Simulation summary

compound  space group  case  theory  result
orthorhombic beryllium silicon nitride  -  cobalt substituting for silicon (CoSi), 1-in-8 replacement  r2SCAN meta-GGA  cell length a 4.998 Å; cell length b 5.765 Å; c-axis lattice parameter 4.693 Å; average distance from the impurity site to the 4 nearest atoms 1.862 Å; ΔV_atom/V_atom 1.394 %
ZrCuGe  I4/mmm  Si substituting for Ge, 1 in 10  r2SCAN meta-GGA  cell length a 3.796 Å; c-axis lattice parameter 13.53 Å; average distance from the impurity site to the 9 nearest atoms 2.631 Å; ΔV_atom/V_atom -0.457 %
ZrPtAl  P-62c  -  r2SCAN meta-GGA  cell length a 7.053 Å; c-axis lattice parameter 7.409 Å
NSc2Sn  -  thin film exposing the (11-20) face, ~10 Å thick, indexed on the ordered crystal's axes  DFT (PBEsol)  cell length a 5.652 Å; cell length b 7.431 Å; mean nearest-neighbor separation 2.345 Å; thickness excluding van der Waals radii 8.262 Å
Fe2MoPt3  P4/mmm, tetragonal  -  r2SCAN meta-GGA  cell length a 2.730 Å; c-axis lattice parameter 11.55 Å; D_calc 15.30 g/cm3; mean nearest-neighbor separation 2.702 Å; average bond length from Mo to its 12 closest atoms 2.761 Å
TiSi2  P3212  Ag substituting for Si, 1 in 18  r2SCAN meta-GGA  cell length a 4.736 Å; c-axis lattice parameter 6.608 Å; average distance from the impurity site to the 10 nearest atoms 2.730 Å; ΔV_atom/V_atom 2.037 %
InGa2P3  P2  S substituting for P (next to 3 Ga and 1 In), 1 in 12  r2SCAN meta-GGA  cell length a 5.641 Å; cell length b 5.654 Å; c-axis lattice parameter 8.822 Å; average distance from the impurity site to the 4 nearest atoms 2.497 Å; ΔV_atom/V_atom 0.963 %
cadmium diarsenide (CdAs2)  I4122, tetragonal  scandium substituting for cadmium (ScCd), 1-in-8 replacement  r2SCAN meta-GGA  cell length a 8.049 Å; c-axis lattice parameter 4.711 Å; average distance from the impurity site to the 4 nearest atoms 2.712 Å; ΔV_atom/V_atom 0.020 %